W$_{3}$S$_{4}$Se$_{2}$, two-dimensional (2D) nanosheet by DFT-PBE => theoretical band gap 1.9 eV
SrHfTa$_{2}$O$_{8}$ [#8], biaxial ε$_{∥}$ = +1.5%, (001) plane by DFT-PBE => theoretical band gap 3.3 eV
wurtzite AlN [#186] by hybrid DFT (HSE06) => theoretical band gap 5.6 eV; vs lab value: band gap 6.28 eV (hexagonal, 0 K)
SnO2 [Pna21] by DFT-PBE => theoretical band gap 2.2 eV; vs lab value: SnO2 (P42/mnm): band gap 3.5 eV (approximate)
LiBiCl$_{6}$ [#148] by RPBE => theoretical band gap 0.7 eV
NbMoSe$_{4}$ [#8], ε_[100] = +1.5%, uniaxial by r²SCAN+rVV10 => theoretical band gap 0.0 eV
Ni$_{3}$AgCu$_{2}$Ge$_{2}$ [#25], same cell size and shape as Ni$_{3}$AgCu$_{2}$Sn$_{2}$ by DFT-PBE => theoretical band gap 0.0 eV
Ge2SbAlTe5 [P3m1], P3m1 order with 40% unlike pairs by DFT (LDA) => theoretical band gap 0.0 eV
TiSnS$_{4}$ [#156], same cell size and shape as ZrSnS$_{4}$ by r²SCAN+D3(BJ) => theoretical band gap 0.7 eV
CoFe [#187] by SCAN => theoretical band gap 0.0 eV; vs lab value: CoFe (phase not stated): band gap 0 eV (metallic, no gap)
InAlBN3 [P3m1] by GW (G0W0 from PBE) => theoretical band gap 2.0 eV
half-Heusler TiPtSn by DFT-PBEsol => theoretical band gap 0.8 eV
HfVS$_{3}$Se, two-dimensional (2D) nanosheet by hybrid DFT (HSE06) => theoretical band gap 0.0 eV
Pb2TiRuO6 [Fm-3m] by hybrid DFT (HSE06) => theoretical band gap 0.0 eV
Al$_{3}$GaP$_{2}$As$_{2}$ [#42] by DFT-PBE => theoretical band gap 1.3 eV
Li$_{2}$TaNbO$_{6}$ [#146], biaxial ε$_{∥}$ = +2%, (0001) plane by HSE06@PBE => theoretical band gap 6.0 eV